First-principles data

With DFT-PBEsol, we obtain for the band of the Si-O stretch of OH bonded to Si (mixed with the bend of OH bonded to Si; motion of the slab's own bonds; 10 modes per cell) at the reacting site before the step O-H* + HfCp2Cl2 → O-Hf(C5H5)2Cl* + HCl on α-cristobalite SiO<sub>2</sub>(101) with a single-silanol density of 4.9 nm⁻² (cell area 1.6 nm²) (remark: not checked against measurements) an IR band intensity per simulation cell (electric field along the surface normal) of 670 km/mol.
Calculations on a surface Mg atom (bonded to 5 O, and to Cl of the adsorbate; 0.1 Å above the adsorbate-free surface's top heavy atom; one of 2 alike) beside the adsorbed product of the step Si2Cl6 → SiCl3* + SiCl3* (SiCl3 = trichlorosilyl) on bare MgO(100) (coverage 0.71 per nm²) with PBEsol ΔSCF on r²SCAN+rVV10 geometries (remark: its lab check passed, but had no case like this; its calibration, in a metal, may not carry over; the product may have lower forms) yield a binding energy E<sub>b</sub> of the magnesium 2p3/2 level with respect to the vacuum level of the surface without adsorbates (calibrated to one measured line) of 53.55 eV.
With ωB97M-V/SMD//B3LYP-D4, we obtain for the aqueous cleavage of the Si-N bond of Si(NH2)3-N(SiH3)2 (a cluster model of silicon nitride) by H2O2 (keeping its O-O bond) (3 further explicit waters, etchant at 1 mol/L, associative path) (remark: this method missed its lab check) an E<sub>elec</sub>(RC) rel. to isolated reactants of -42.9 kJ/mol, an electronic energy of the first transition state (Si-O bond formation) relative to the separated reactants of -8.4 kJ/mol, an electronic energy of the first intermediate (adduct) relative to the separated reactants of -72.7 kJ/mol, a relative electronic energy of TS2 (H transfer, separated reactants as zero) of -37.2 kJ/mol, an electronic energy of the second intermediate (adduct) relative to the isolated reactants of -58.6 kJ/mol and an electronic energy of the third transition state relative to the separated reactants, Si-O forms and H transfer of -28.6 kJ/mol.
With rev-vdW-DF2, we obtain for Sc-for-Se substitution in a freestanding 2H-phase WSe<sub>2</sub> monolayer a thermodynamically stable charge state with the Fermi level at mid-gap of 0.00 e.
With DFT-r2SCAN, we obtain for an O atom (bonded to 3 Ga; 3.67 Å from the defect) at interstitial H (charge -1; as H on metal; nearest metals Ga at 1.5 Å, Ga at 2.6 Å, Ga at 3.4 Å, Ga at 3.4 Å and Ga at 3.5 Å) in amorphous Ga<sub>2</sub>O<sub>3</sub> (a-Ga<sub>2</sub>O<sub>3</sub>) (remark: such values missed their lab check; a learned potential made the glass; usually not the lowest form at this charge) a ¹⁷O quadrupolar coupling constant C_Q of 5.19 MHz and an electric field gradient asymmetry parameter of 0.38.
Calculations on ZrO<sub>2</sub>:S in the polar Pca21 orthorhombic phase, 1.56% anion-site substitution (stress-free Zr<sub>32</sub>O<sub>63</sub>S cell, monodomain, 1 = long axis, 3 = polarization direction with fluorite as the nonpolar reference) with DFT-PBEsol (remark: not checked against measurements) yield an e<sub>33</sub> of -1.60 C m⁻², an e<sub>31</sub> of -1.53 C m⁻², an e<sub>32</sub> of -1.80 C m⁻², an e<sub>15</sub> of -0.26 C m⁻² and an e<sub>24</sub> of 0.79 C m⁻².
With DFT-r2SCAN, we obtain for an O atom (bonded to 1 In, 1 Ga and 2 Zn; 2.65 Å from the defect) at an O vacancy with one H 2.4 Å away (charge -1; as H on metal; the missing O was bonded to 2 Ga and 1 Zn; the metals nearest to the vacant site are Zn at 1.4 Å, Ga at 1.4 Å, Ga at 2.0 Å, Zn at 3.4 Å and Zn at 3.7 Å) in melt-quenched amorphous InGaZnO<sub>4</sub> (quench rate 3 K/ps) (remark: such values missed their lab check; a learned potential made the glass; it may ionize in a larger cell; metals trap two of the electrons, and in HSE06 such forms are almost never as stable as charge +1) a ¹⁷O quadrupolar coupling constant C_Q of -3.54 MHz and an electric field gradient asymmetry parameter of 0.56.
With r²SCAN on r²SCAN+rVV10 geometries, we obtain for the reaction Sn-O + H2O → Sn-OH + H-O of one molecule with one Sn-O bond in non-crystalline SnO<sub>2</sub> (for one representative 2.22 Å Sn–O bond, attacked Sn coordinated by 7 O, leaving O by 3 Sn, at 113° and 139° to the breaking bond) (remark: the same calculation in r2SCAN+rVV10 missed its lab check on reaction energies; a learned potential made the glass; other bonds change too; the search is unsure in glasses with a metal; the attacked bond doesn't fully break) a Δ<sub>r</sub>E relative to the infinitely separated molecule and glass, negative if exoergic of 1.02 eV.
With DFT-HSE06, we obtain for Sn replacing Zn (Sn<sub>Zn</sub>) in cubic ZnS (minimum-energy configuration at every charge state) (remark: not checked against measurements) an ε(+1/0) − E<sub>VBM</sub> at ΔV/V = -1.5% (hydrostatic) of 1.826 eV, an ε(+1/0) − E<sub>VBM</sub> at ΔV/V = +1.5% (hydrostatic) of 1.778 eV, a CTL (+1/0) referenced to the valence band edge, -2% in-plane biaxial strain on (001) of 1.765 eV, a CTL (+1/0) referenced to the valence band edge, +2% in-plane biaxial strain on (001) of 1.676 eV, an ε(+1/0) − E<sub>VBM</sub> under [110] uniaxial stress at -1% strain of 1.759 eV and an ε(+1/0) − E<sub>VBM</sub> under [110] uniaxial stress at +1% strain of 1.761 eV.
With r²SCAN+rVV10, we obtain for a Cl atom (bonded to Si, and to Si of the surface; Cl-Si 2.48 Å, Cl-surface Si 2.08 Å) of intact adsorbed Si2Cl6 on bare (0001)-oriented β-Si<sub>3</sub>N<sub>4</sub> surface (adsorbed at a surface density of 0.67 × 10¹⁴ per cm²) (remark: the surface is metastable, as it has a lower form; partly dissociated, with a bond stretched by over 18%; at best metastable, as a reacted form is lower) a vertical distance above the highest heavy atom of the adsorbate-free surface of 1.5 Å.
With PBEsol on r²SCAN+rVV10 geometries, we obtain for wurtzite Al<sub>0.67</sub>Sc<sub>0.33</sub>N(0001) grown on W(110) and capped with Al(111), under short-circuit conditions (8 cation planes thick, ordered alloy with zigzag chains of the rarer cation, bcc W and fcc Al strained to fit the film, abrupt single-domain model) (remark: not checked against measurements; an electrode reconstructed) an up-minus-down polarization difference in n-type SBH, averaged over both electrodes of -0.23 eV and an up-polarity energy with respect to down polarity of 0.25 J m-2.
With r²SCAN molecular dynamics, we obtain for a recoiling C atom in SiC (P63mc) (4H polytype, on one of the polytype's inequivalent sites, bonded to 4 Si, 192-atom cell at 0 K, kicked along [0.01 0.04 -0.05 1], 69° from pointing at a bonded neighbour, on a line that passes 0.1 Å from the Si atom 3.1 Å ahead) (remark: not checked against measurements) a stored energy of the relaxed damage for a recoil energy of 67.5 eV of 5.96 eV, a stored energy of the relaxed damage for a recoil energy of 74 eV of 5.96 eV, a stored energy of the relaxed damage for a recoil energy of 81 eV of 17.83 eV and a stored energy of the relaxed damage for a recoil energy of 88.7 eV of 19.29 eV.
With harmonic transition-state theory on optB88-vdW//rev-vdW-DF2, we obtain for RuCl₂(CO)₃(ads) → RuCl(CO)₃(ads) + Cl(ads) on Ru(0001) at a H precoverage of 9.8 nm⁻² (1.02 nm² of surface per periodic cell) (remark: the same calculation in rev-vdW-DF2 missed its lab check on clean surfaces' barriers; may be too fast, as any rise to the separated fragments isn't counted) a log10 of the forward rate constant in s⁻¹ at 200 °C of 11.6, a log10 of the forward rate constant in s⁻¹ at 300 °C of 11.8, a log10 of the forward rate constant in s⁻¹ at 400 °C of 11.9 and a decadic logarithm of the reactive sticking coefficient at 300 °C in the absence of blocking by the layer of 0.0.
With rev-vdW-DF2, we obtain for the reaction Ir(CH3C(O)CHC(CH2)O)(acac)* → Ir(acac)* + CH3C(O)CHC(CH2)O* on Al/Ir-terminated IrAl(110) (acac: acetylacetonate) a length of the breaking Ir-O bond in the transition state of 2.47 Å, a magnitude of the imaginary frequency at the transition state in the rigid-slab approximation of 88 cm^-1 and a net atomic Bader charges summed over the adsorbate in the transition state of -1.51 e.
With r²SCAN on HSE06 geometries, we obtain for Mn on Ti's site in anatase TiO2 (I41/amd) (charge 0, spin 3/2, about D2d symmetry, nucleus: O with 1 Mn at 1.90 Å and 2 Ti at 1.93 to 1.99 Å, 1.9 Å from the atom with the most spin, mean of 4 alike) (remark: in a test radical the isotropic part was over 25% off the all-electron value) a ¹⁷O A<sub>iso</sub> of -1.52 MHz and an anisotropic ¹⁷O hyperfine coupling constant b (A∥ = a + 2b) of 2.38 MHz.
Calculations on a single F atom on a pristine freestanding 1H-WSe<sub>2</sub> monolayer with transition-state theory on RPBE-D3(0) on r²SCAN+rVV10 geometries (remark: not checked against measurements; the atom probably desorbs more easily than it passes; rough, by a factor of ten or more; no tunnelling) yield a decimal logarithm of the 25 °C crossing rate in s⁻¹ over the through-sheet barrier from the as-landed state of -46.6 and a decimal logarithm of the 400 °C crossing rate in s⁻¹ over the through-sheet barrier from the as-landed state of -14.2.
With DFT-PBEsol, we obtain for CaTiO<sub>3</sub> (perovskite, 8 f.u. cell, 4 Bi in place of Ca, 4 Sc in place of Ti) (stress-free SQS, single configuration, sp. gr. Cc, pseudocubic c ≥ b ≥ a) (remark: not checked against measurements) a lattice parameter along the a axis of 3.942 Å, a b lattice parameter of 3.942 Å, a c-axis lattice constant of 3.961 Å and a cell volume divided by the number of formula units of 61.53 Å3.
With r²SCAN molecular dynamics, we obtain for the recoil ejection of Al2Cl5 from the surface of hydroxylated α-Al2O3(0001), with 15.3 bridging OH per nm², then modified (OH replaced by Cl: 15.3 per nm²) (3.395 eV recoil of Al<sub>2</sub>Cl<sub>5</sub> as a whole along the outward surface normal, 2 Al-Cl bonds to the surface, Al 1.71 Å below the highest atom, 1.37 nm² cell, 0 K, single trajectory, departing fragment = kicked atoms plus any ligands still attached, minus any atoms that broke away) a magnetic moment within the departing fragment's atomic spheres at 266.04 fs of 0.00 μ_B, a magnetic moment within the departing fragment's atomic spheres at 317.03 fs of 0.00 μ_B, a magnetic moment within the departing fragment's atomic spheres at 368.03 fs of 0.00 μ_B, a magnetic moment within the departing fragment's atomic spheres at 425.03 fs of 0.00 μ_B, a magnetic moment within the departing fragment's atomic spheres at 497.03 fs of 0.00 μ_B and a magnetic moment within the departing fragment's atomic spheres at 617.02 fs of 0.00 μ_B.
With RPBE-D3(0) on r²SCAN+rVV10 geometries, we obtain for one O atom on free-standing graphene with a trivacancy (remark: barely checked against measurements) an E<sub>b</sub> (most stable site, vs. free atom, positive when bound) of 6.79 eV, an energy relative to ½ O<sub>2</sub>, at its deepest site of -3.91 eV and a change in adsorption energy from the pristine sheet to the deepest site, negative if more strongly bound of -4.97 eV.
With DFT-r2SCAN, we obtain for cubic intermetallic CuBe (Pm-3m) (under uniaxial tension along [111], all other stress components relaxed) a transverse strain along [1-10] at 1% tensile strain of -0.2 %, a transverse strain along [1-10] at 2.5% tensile strain of -0.4 %, a transverse strain along [1-10] at 5% tensile strain of -0.8 %, a transverse strain along [1-10] at 7.5% tensile strain of -1.2 % and a transverse strain along [1-10] at 10% tensile strain of -1.7 %.
With RPBE on rescaled PBEsol geometries, we obtain for the Ru solute atom at the (111) surface of cubic Ir (Fm-3m) ((332) vicinal, no reconstruction, step B (close-packed, triangular microfacet), 12.5 Å terraces, 1 Ru/8.1 Å of step, vs. first-layer Ru_Ir at mid-terrace) (remark: not checked against measurements) a substitutional site energy at a step-edge Ir position of -0.04 eV, a site energy of the solute embedded in the lower terrace in place of a top-layer iridium atom at the step foot of -0.12 eV, a site energy as a step-attached adatom (extra Ir atom referenced to the bulk) of 0.66 eV and a site energy as a terrace adatom (extra Ir atom referenced to the bulk) of 1.43 eV.
With optB88-vdW//rev-vdW-DF2, we obtain for the reaction 13/2 ScSi(s) + ScCp3(g) → 15/2 ScH2(s) + 13/2 SiC(s) + 17/2 C(s) (remark: this method missed its lab check, putting depositions too far uphill) an electronic energy change of the reaction, ΔE of -9.42 eV, a ΔG<sub>rxn</sub> (200 °C, each gas at 1 bar) of -8.66 eV, a ΔG<sub>rxn</sub> (300 °C, each gas at 1 bar) of -8.22 eV and a ΔG<sub>rxn</sub> (400 °C, each gas at 1 bar) of -7.78 eV.
Calculations on Zn-doped polar orthorhombic Hf<sub>0.5</sub>Zr<sub>0.5</sub>O<sub>2</sub> (Pca2₁) with Zn on 3.12% of cation sites and charge-compensating vacancies on 1.56% of O sites (ε = +2% (biaxial), (111) film, Zr<sub>16</sub>Hf<sub>15</sub>ZnO<sub>63</sub> SQS supercell, uniform P reversal, oxygen moving across the cation planes via a Pbcm structure) with HSE06 on r²SCAN+rVV10 geometries yield a calculated bandgap energy (at the transition state) of 4.94 eV.
With optB88-vdW//rev-vdW-DF2, we obtain for Rh(CH<sub>3</sub>C(O)CHC(CH<sub>2</sub>)O)(CO)<sub>2</sub>(ads) on Rh(100) (remark: the same calculation in rev-vdW-DF2 missed its lab check) a ΔE<sub>form</sub> (ref. Rh(s), CH<sub>4</sub>(g), H<sub>2</sub>O(g), H<sub>2</sub>(g)) of 5.76 eV.